Q: What does DFT (r2SCAN) give for CaFe₄O₆ (Cmcm)?
A: The shear modulus is 76 GPa and the modulus of elasticity is 199 GPa.

Task: estimate the DFT (r2SCAN) result for Fe₅Sn (P3̄m1).
Answer: bulk modulus B0 148 GPa